| Crystal | Functional | Remark | Barrier height Φ$_{Bn}$ [eV] | Barrier height Φ$_{Bp}$ [eV] |
|---|---|---|---|---|
| Cr$_3$Si/ZnTe(001) stack | r2SCAN with HSE06 band edges | this method failed a lab check: a barrier's change between two contacts on one III–V crystal; this method failed a lab check: a barrier's change between two nitrides or other such compounds on Si or Ge | 1.39 | 0.56 |